DFT results

* Cd₄BeS₅ (I4̄, no. 82): r2SCAN with independent particles and G0W0's gap, where absorption reaches 1 per μm absorption onset (α = 1 μm⁻¹) 2.98 eV
* BaMg2Se3 (Immm): r2SCAN+rVV10 (remark: without LO-TO splitting) highest optical phonon frequency at Γ 288 cm-1
* Sc₂HgN (Cmcm, no. 63): Ziman's formula (on r2SCAN's electron-phonon coupling, with PBEsol's spin-orbit correction) phonon-limited TCR at 300 K (r2SCAN, including any SOC correction) 0.425 % per K
* rocksalt GaN (Fm3̄m, no. 225): DFT (r2SCAN) magnetization M 0.0 μB/atom
* La2GaP (Cmcm): Boltzmann equation in the hybrid HSE06 (remark: without scattering by electrons; metallic, and in good metals electrons carry most of the heat; the lattice part leaves out scattering by electrons, so may be too high) charge-carrier thermal conductivity LσT at 300 K calculated with r²SCAN 8.30 W m-1 K-1, ratio of κL along the most conductive direction to that along the least conductive at 300 K (Boltzmann transport, HSE06) 2.32, phonon thermal conductivity κph in the direction where it is lowest, from the Boltzmann equation with HSE06 at 300 K 2.23 W m-1 K-1, direction-averaged lattice thermal conductivity κ_lat at 300 K from the HSE06 phonon BTE 3.94 W m-1 K-1, orientation-averaged phonon thermal conductivity at 300 K for a crystallite size of 20 nm, calculated with the HSE06 hybrid functional 1.65 W m-1 K-1
* Ba₂InO₃Cl (P4/nmm, no. 129): DFT (r2SCAN) elastic shear modulus 36 GPa, Young's modulus 92 GPa
* MnCu (P4/mmm), (101) surface: DFT (r2SCAN) vacuum work function 4.2 eV
* Nb3Te (Pm-3n): the Boltzmann equation for a metal (on r2SCAN's electron-phonon coupling, with PBEsol's spin-orbit correction) electronic mean free path ℓ at T = 300 K from r²SCAN, with any spin–orbit coupling correction included 4.0 nm, phonon-limited electrical resistivity at 300 K (r2SCAN, including any spin-orbit correction) 35.18 μΩ cm, electrical resistivity of a square nanowire 8 nm wide at 300 K (r2SCAN, with any SOC correction) 53.9 μΩ cm, Drude scattering time τ at 300 K 6.79 fs, resistivity anisotropy ρ_max/ρ_min (r2SCAN, with any spin-orbit correction) 1.00, ρph(300 K) along the best-conducting direction (r2SCAN, SOC-corrected where applicable) 35.18 μΩ cm
* Sm₂CdSb₄ (P4̄m2, no. 115), (113) surface: DFT (r2SCAN) vacuum work function 4.3 eV
* Sr₃Se₂S (Cc, no. 9): r2SCAN+rVV10 ΔHf -2.0 eV/atom
* Sr₂ZnS₃ (Pnma, no. 62): r2SCAN+rVV10 lattice contribution to the thermal conductivity along a at 300 K (Boltzmann transport, r2SCAN functional) 2.01 W m-1 K-1, κL along b at 300 K (r2SCAN, phonon BTE) 3.58 W m-1 K-1, lattice contribution to the c-axis thermal conductivity at 300 K from Boltzmann transport theory at the r2SCAN level 1.71 W m-1 K-1, phonon mean free path at 50% cumulative lattice thermal conductivity at 300 K (BTE, r2SCAN) 22.5 nm, direction-averaged phonon thermal conductivity of the isotopically pure crystal at 300 K from the Boltzmann transport equation with r2SCAN 2.46 W m-1 K-1, four-phonon contribution to the total scattering rate of heat-carrying phonons at 300 K (BTE, r2SCAN) 6.5 %
* La₃Au₈Al₃ (C2/m, no. 12): anisotropic Eliashberg theory in r2SCAN anisotropic Eliashberg Tc (r2SCAN) 0.7 K
* Pt2NiGe (Fmmm): DFT (r2SCAN) density 15.61 g/cc, E_hull (compound itself excluded from the hull) 16 meV per atom, E_coh 5.27 eV/atom, electronic density of states at the Fermi level N(EF) 0.25 per eV per atom
* YMoO₃ (Pnma, no. 62): r2SCAN+U, with HSE06's ε∞ ω_max(Γ) with LO–TO splitting 688 cm-1, static birefringence 0.897
* Ba₃In₂O₆ (I4/mmm, no. 139): DD-r2SCANH with spin-orbit coupling Eg^dir − Eg (DD-r2SCANH) 0.73 eV
* ErV₃Co₃Sn₆ (P6mm, no. 183): DFT (r2SCAN) V/N 18 Å3/atom
* Ag3SnTe4 (I-42m): Boltzmann equation in r2SCAN+rVV10 ratio of coherence conductivity κc to total lattice thermal conductivity κL at 300 K (BTE with the r2SCAN functional) 5.90 %, mean relative spectral width of the phonon modes at 300 K from Boltzmann transport theory at the r²SCAN level 4.57 %
* Ba4InNbO8 (Cmmm): hybrid DFT (HSE06) ΔHf -2.7 eV/atom
* Sc7Au2Te2 (Imm2): Boltzmann equation in the hybrid HSE06 coherence fraction κC/κL at 300 K (HSE06, BTE) 5.65 %, mode-averaged phonon linewidth normalized by frequency at 300 K with the HSE06 hybrid functional 2.1 %
* MnAs₂O₆ (P3̄1m, no. 162): r2SCAN+U V/N 10 Å3/atom
* GaAlAsP (R3m): DFT (r2SCAN) maximum directional lattice thermal conductivity at 300 K from the Boltzmann transport equation with r2SCAN 51.58 W m-1 K-1
* CdAlSbSe (R3m, no. 160): AMSET without the carriers' screening of phonons (r2SCAN's bands fitted to HSE06's, with spin-orbit coupling) AMSET electron drift mobility at T = 600 K 199 cm² V⁻¹ s⁻¹, AMSET power factor at 600 K and optimal electron doping 6.5 μW/(cm K²), Seebeck coefficient calculated with AMSET at 600 K and an electron concentration of 10¹⁹ cm⁻³ -167 μV K⁻¹, peak n-type ZT at 600 K with an assumed lattice thermal conductivity 0.31, AMSET electron mobility along the second-best axis at 600 K 178 cm² V⁻¹ s⁻¹, inverse electron lifetime due to polar phonons in the impurity-free crystal at 600 K 52.7 per ps
* BaSe2S (P21), temperature: 300, bands: hse06, carriers: holes, doping: 19: AMSET (r2SCAN's bands fitted to HSE06's, with spin-orbit coupling) Seebeck coefficient calculated with AMSET at 300 K and a hole concentration of 10¹⁹ cm⁻³ 411 μV K⁻¹, peak thermoelectric power factor (PF) for holes calculated with AMSET at 300 K 12.1 μW/(cm K²), peak thermoelectric power factor (PF) for holes along the most favorable axis calculated with AMSET at 300 K 22.9 μW/(cm K²), AMSET p-type PF_best/PF_worst at 300 K and the optimal doping for the best axis 3.7, figure of merit zT at 300 K and optimal hole doping, using an assumed value of κl 0.28
* GdI₂Br (C2/m, no. 12): DFT (r2SCAN) density 4.52 g/cc, E_hull (compound itself excluded from the hull) 4 meV per atom, E_coh 3.75 eV/atom
* KTlSiSe3 (C2/m): G0W0 with spin-orbit coupling theoretical Eg 3.1 eV
* LiHo4Al3 (I4/mmm): phonons alone in r2SCAN, at 300 K electronic mean free path ℓ at T = 300 K from r²SCAN, with any spin–orbit coupling correction included 9.3 nm, phonon-limited electrical resistivity at 300 K (r2SCAN, including any spin-orbit correction) 60.98 μΩ cm
* CaMnO₂ (R3̄m, no. 166): HSE06, on the structure from r2SCAN high-frequency dielectric constant 3.86
* Ca₃Mg₄Sn₄ (Immm, no. 71): r2SCAN+rVV10 ΔHf -0.6 eV/atom
* Ta₆W₅Os (Immm, no. 71): r2SCAN+rVV10 density 18.42 g/cc, E_hull (compound itself excluded from the hull) 1 meV per atom, E_coh 8.59 eV/atom, electronic density of states at the Fermi level N(EF) 0.44 per eV per atom
* KNa₂BN₂ (I4/mmm, no. 139): G0W0 with the Bethe-Salpeter equation (from r2SCAN) lowest direct excitonic transition energy from G₀W₀ and the Bethe–Salpeter equation 3.82 eV, theoretical exciton binding energy Eb accounted for in the optical band gap 0.81 eV
* BaHo₂NiO₅ (Immm, no. 71): Boltzmann equation in r2SCAN+U (remark: without scattering by spins) lattice thermal conductivity anisotropy κ_max/κ_min at 300 K (r2SCAN+U, BTE) 1.45, smallest principal value of the lattice thermal conductivity tensor at 300 K from the Boltzmann transport equation with r²SCAN+U 2.78 W m-1 K-1, κl,avg at T = 300 K from r²SCAN+U 3.50 W m-1 K-1
* tetragonal spinel LiZnNbO₄: r2SCANh, of the electrons alone, at long wavelengths birefringence 0.038, n 2.000